- Ir3Co2 (R-3m, #166), (0001) face, Ir-terminated, with Co, Ir and Co beneath: r2SCAN meta-GGA mean tensile surface stress (τ_11 + τ_22)/2 4.3 N/m
- Ga2InSc (P4/mmm, #123), (111) face, Ga2InSc-terminated, with Ga2InSc beneath: r2SCAN meta-GGA mean tensile surface stress (τ_11 + τ_22)/2 2.6 N/m
- ordered Hg0.2Cd0.8O (I4/m, #87), (100) face, terminated by a half-occupied layer of HgO, with CdO beneath: r2SCAN meta-GGA mean tensile surface stress (τ_11 + τ_22)/2 1.4 N/m
- RbZn4B3O9 (P2/c, #13), (001) face, terminated by a half-occupied layer of RbBO, with O beneath: r2SCAN meta-GGA mean tensile surface stress (τ_11 + τ_22)/2 0.5 N/m
- CrBr2 (C2/m), (20-1) surface, ending in Br over Cr: r2SCAN+U+rVV10 mean tensile surface stress (τ_11 + τ_22)/2 0.1 N/m
- Nb3MnSe6 (P6_322, #182), (0001) face, terminated by a half-occupied layer of Mn, with 3 Se beneath: r2SCAN meta-GGA mean tensile surface stress (τ_11 + τ_22)/2 0.0 N/m
- SnZrF6 (P2/c, #13), (011) face, F-terminated, with F and ZrF beneath: r2SCAN+rVV10 mean tensile surface stress (τ_11 + τ_22)/2 0.0 N/m
- Mg2SrAs2 (P-3m1, #164), (10-12) face, terminated by a half-occupied layer of Sr, with Mg beneath: r2SCAN+rVV10 mean tensile surface stress (τ_11 + τ_22)/2 0.2 N/m
- PdRh2Mg8 (C2/m, #12), (11-1) face, Mg-terminated, with Mg and Mg beneath: r2SCAN meta-GGA mean tensile surface stress (τ_11 + τ_22)/2 1.2 N/m
- Co3Ge4 (C2/m), (010) surface, ending in Co3Ge4 over Co3Ge4: r2SCAN meta-GGA mean tensile surface stress (τ_11 + τ_22)/2 1.4 N/m
- Pb4ZrTi3O12 (I4mm), (100) surface, ending in half a plane of Pb4O4 over ZrTi3O8: r2SCAN meta-GGA mean tensile surface stress (τ_11 + τ_22)/2 1.4 N/m
- BaSi (Cmcm, #63), (110) face, Ba-terminated, with Si beneath: r2SCAN meta-GGA mean tensile surface stress (τ_11 + τ_22)/2 1.1 N/m